{"compound": "Zr2CN", "space_group": "P4/mmm", "method": "GGA-PBE", "unit cell dimension a [Å]": 3.290, "lattice parameter c [Å]": 4.654, "calculated density [g/cm3]": 6.870, "mean nearest-neighbour distance [Å]": 2.327}
{"compound": "ordered AgCuCl1.5Br0.5", "space_group": "Pmm2", "method": "PBE+D3", "remark": "doubtful", "mean density of states in a window of roughly ±0.2 eV centred on EF [states/eV per atom]": 0.066}
{"compound": "GaFeO2Cl2", "system": "atomically thin sheet", "method": "rSCAN", "net spin moment [μ_B/atom]": 0.0}
{"compound": "NbZrHfN3", "space_group": "P3m1", "method": "AM05", "remark": "doubtful: it includes the strain energy of another functional's geometry", "formation enthalpy [eV/atom]": -1.8}